Calculated properties

With DFT-r2SCAN, we obtain for Ir8Ni3 (C2/m) a density of states N(E) averaged over approximately E_F ± 0.4 eV of 1.151 states/eV per atom.
With r²SCAN+D3(BJ)-ATM, we obtain for C10H6Cl2AgI4N2 (P-1) (fixed C10H6Cl2CuI4N2 cell) a density of states N(E) averaged over approximately E_F ± 0.4 eV of 0.113 states/eV per atom.